Calculated properties

baddeleyite-type HfO2, F_O-Y_Hf associate, q = 0, 3-fold coordinated O site, host O–Hf bond lengths 2.04–2.14 Å; r²SCAN (remark: such values missed their lab check, which had only other elements; the frozen core may make Hf's shifts 10 to 20% too large); Hf 4f XPS binding energy shift from the pristine host (initial-state approximation, one atom 2.8 Å away from the defect center): 0.23 eV; Hf 4f XPS binding energy shift from the pristine host (initial-state approximation, one atom 3.1 Å away from the defect center): 0.25 eV